Simulation summary

* GeC<sub>2</sub>N<sub>4</sub> (Pn-3m): DFT-HSE06 (remark: doubtful: the cell is unstable against strain in DFT) elastic stiffness constant C<sub>11</sub> 94.40 GPa, elastic stiffness constant C<sub>12</sub> 105.4 GPa, elastic stiffness constant C<sub>44</sub> -14.09 GPa
* ZrMo<sub>2</sub>O<sub>8</sub> (P-3m1): r2SCAN+D3(BJ) (remark: doubtful: two programs disagree under rev-vdW-DF2) elastic stiffness constant C<sub>11</sub> 85.27 GPa, elastic stiffness constant C<sub>12</sub> 109.2 GPa, elastic stiffness constant C<sub>44</sub> -13.36 GPa
* HfPtNiZn (F-43m): MACE-MPA-0 (machine-learned potential) elastic stiffness constant C<sub>11</sub> 143.6 GPa, elastic stiffness constant C<sub>12</sub> 175.9 GPa, elastic stiffness constant C<sub>44</sub> 48.75 GPa
* MnCoCdSi (P4mm): DFT-PBEsol elastic stiffness constant C<sub>11</sub> 298.3 GPa, elastic stiffness constant C<sub>12</sub> 87.70 GPa, elastic stiffness constant C<sub>13</sub> 101.7 GPa, elastic stiffness constant C<sub>33</sub> 220.1 GPa, elastic stiffness constant C<sub>44</sub> 88.08 GPa, Poisson's ratio (Hill) 0.282
* Zn<sub>6</sub>InGa<sub>8</sub> (R-3): PET-MAD-S 1.6 (machine-learned potential) elastic stiffness constant C<sub>11</sub> 53.86 GPa, elastic stiffness constant C<sub>12</sub> 76.70 GPa, elastic stiffness constant C<sub>13</sub> 43.39 GPa, elastic stiffness constant C<sub>33</sub> 109.9 GPa, elastic stiffness constant C<sub>44</sub> 21.37 GPa
* Ag<sub>3</sub>InTiSe<sub>4</sub> (P-43m): MACE-MPA-0 (machine-learned potential) elastic stiffness constant C<sub>11</sub> 43.07 GPa, elastic stiffness constant C<sub>12</sub> 26.91 GPa, elastic stiffness constant C<sub>44</sub> -8.59 GPa
* BaMgPtGe<sub>2</sub> (I-4m2): SevenNet-0 (machine-learned potential) elastic stiffness constant C<sub>11</sub> 96.37 GPa, elastic stiffness constant C<sub>12</sub> 47.90 GPa, elastic stiffness constant C<sub>13</sub> 57.29 GPa, elastic stiffness constant C<sub>33</sub> 97.72 GPa, elastic stiffness constant C<sub>44</sub> -15.06 GPa
* Cs<sub>2</sub>CaI<sub>4</sub> (I4/mmm): SevenNet-0 (machine-learned potential) elastic stiffness constant C<sub>11</sub> 21.19 GPa, elastic stiffness constant C<sub>12</sub> 3.26 GPa, elastic stiffness constant C<sub>13</sub> 4.55 GPa, elastic stiffness constant C<sub>33</sub> 15.63 GPa, elastic stiffness constant C<sub>44</sub> 0.15 GPa
* SrCaTi<sub>2</sub>F<sub>12</sub> (R-3m): DFT-PBEsol (remark: doubtful: the cell is unstable against strain in DFT) elastic stiffness constant C<sub>11</sub> 74.64 GPa, elastic stiffness constant C<sub>12</sub> 76.59 GPa, elastic stiffness constant C<sub>13</sub> 45.59 GPa, elastic stiffness constant C<sub>33</sub> 105.2 GPa, elastic stiffness constant C<sub>44</sub> 6.80 GPa
* Au6Cu7 (R-3m): EAM (force field) elastic stiffness constant C<sub>11</sub> 234.4 GPa, elastic stiffness constant C<sub>12</sub> 169.0 GPa, elastic stiffness constant C<sub>13</sub> 157.8 GPa, elastic stiffness constant C<sub>33</sub> 322.5 GPa, elastic stiffness constant C<sub>44</sub> -46.67 GPa
* La<sub>2</sub>Cu<sub>2</sub>SO<sub>3</sub> (R-3m): MACE-MPA-0 (machine-learned potential) elastic stiffness constant C<sub>11</sub> 93.22 GPa, elastic stiffness constant C<sub>12</sub> 63.17 GPa, elastic stiffness constant C<sub>13</sub> 58.28 GPa, elastic stiffness constant C<sub>33</sub> 135.4 GPa, elastic stiffness constant C<sub>44</sub> -1.43 GPa, maximum zone-centre phonon frequency ω<sub>max</sub> of the modelled cell 634.0 cm^-1
* IrCu<sub>3</sub> (P6<sub>3</sub>/mmc): SevenNet-l3i5 (machine-learned potential) elastic stiffness constant C<sub>11</sub> 199.7 GPa, elastic stiffness constant C<sub>12</sub> 205.3 GPa, elastic stiffness constant C<sub>13</sub> 122.1 GPa, elastic stiffness constant C<sub>33</sub> 264.3 GPa, elastic stiffness constant C<sub>44</sub> 27.19 GPa